Formula & Symmetry & Theory & Result \\
\hline
Cu2TlS2 & #139 & r2SCAN & ε″ (interband, 3 eV) 5.2; ε″ (interband, 5 eV) 3.4 \\
LiRuPdSi & F-43m & r2SCAN & ε″ (interband, 0.5 eV) 18; ε″ (interband, 0.75 eV) 15; ε″ (interband, 1 eV) 15; ε″ (interband, 1.25 eV) 17; ε″ (interband, 1.5 eV) 22; ε″ (interband, 2 eV) 15 \\
Hf2Nb2Ru & I4/mmm & r2SCAN & ε″ (interband, 0.5 eV) 88; ε″ (interband, 0.75 eV) 45; ε″ (interband, 1 eV) 42; ε″ (interband, 1.25 eV) 32; ε″ (interband, 1.5 eV) 22; ε″ (interband, 2 eV) 23 \\
Ga3CuPt2 & #167 & r2SCAN & ε″ (interband, 3 eV) 11; ε″ (interband, 5 eV) 8.1 \\
Pd2RuTa & #123 & r2SCAN & ε″ (interband, 3 eV) 26; ε″ (interband, 5 eV) 10 \\
Zr3Ni & Pnma & r2SCAN & ε″ (interband, 3 eV) 15; ε″ (interband, 5 eV) 8.7 \\
WAlSi & I4mm & r2SCAN & ε″ (interband, 0.5 eV) 0.50; ε″ (interband, 0.75 eV) 17; ε″ (interband, 1 eV) 35; ε″ (interband, 1.25 eV) 19; ε″ (interband, 1.5 eV) 13; ε″ (interband, 2 eV) 9.7 \\
Al3GaZn3 & #176 & r2SCAN & ε″ (interband, 3 eV) 3.5; ε″ (interband, 5 eV) 0.86 \\
LaMgPd4Zn2 & R-3m & r2SCAN & ε″ (interband, 3 eV) 9.2; ε″ (interband, 5 eV) 4.6 \\
CoWP & #11 & r2SCAN & ε″ (interband, 3 eV) 17; ε″ (interband, 5 eV) 12 \\
Ta5W4Au & P4/mmm & r2SCAN & ε″ (interband, 0.5 eV) 85; ε″ (interband, 0.75 eV) 61; ε″ (interband, 1 eV) 48; ε″ (interband, 1.25 eV) 44; ε″ (interband, 1.5 eV) 26; ε″ (interband, 2 eV) 22 \\
AuFe2MnN & #123 & r2SCAN & ε″ (interband, 3 eV) 14; ε″ (interband, 5 eV) 11 \\
Hf4SiC2P & #187 & r2SCAN & ε″ (interband, 0.5 eV) 33; ε″ (interband, 0.75 eV) 27; ε″ (interband, 1 eV) 25; ε″ (interband, 1.25 eV) 24; ε″ (interband, 1.5 eV) 24; ε″ (interband, 2 eV) 21 \\
Zn5CuCa6 & #65 & r2SCAN & ε″ (interband, 3 eV) 7.0; ε″ (interband, 5 eV) 4.1 \\
GaIrFeTa & #216 & r2SCAN & ε″ (interband, 0.5 eV) 41; ε″ (interband, 0.75 eV) 32; ε″ (interband, 1 eV) 21; ε″ (interband, 1.25 eV) 19; ε″ (interband, 1.5 eV) 18; ε″ (interband, 2 eV) 18 \\
SrMgAu2Si & I-4m2 & r2SCAN & ε″ (interband, 3 eV) 8.2; ε″ (interband, 5 eV) 5.1 \\
Cs2NaC2O6 & #166 & r2SCAN & ε″ (interband, 3 eV) 0.00; ε″ (interband, 5 eV) 0.00 \\
ThY2Rb3S6 & #12 & r²SCAN+rVV10 & ε″ (interband, 3 eV) 0.45; ε″ (interband, 5 eV) 4.6 \\
Y2LaSe3 & #164 & r²SCAN+rVV10 & ε″ (interband, 3 eV) 1.4; ε″ (interband, 5 eV) 6.4 \\
Ni6Ca2P3 & #189 & r2SCAN & ε″ (interband, 3 eV) 6.8; ε″ (interband, 5 eV) 5.8 \\
La2CaN2 & #71 & r2SCAN & ε″ (interband, 0.5 eV) 11; ε″ (interband, 0.75 eV) 7.9; ε″ (interband, 1 eV) 7.1; ε″ (interband, 1.25 eV) 5.9; ε″ (interband, 1.5 eV) 5.8; ε″ (interband, 2 eV) 3.5 \\
AlAuAg2Y4 & #166 & r2SCAN & ε″ (interband, 3 eV) 9.6; ε″ (interband, 5 eV) 5.0 \\
LaNi4Ir & Cmmm & r2SCAN & ε″ (interband, 0.5 eV) 74; ε″ (interband, 0.75 eV) 57; ε″ (interband, 1 eV) 46; ε″ (interband, 1.25 eV) 38; ε″ (interband, 1.5 eV) 34; ε″ (interband, 2 eV) 26 \\
Al15Ga4Zn & #123 & r2SCAN & ε″ (interband, 3 eV) 6.5; ε″ (interband, 5 eV) 1.2 \\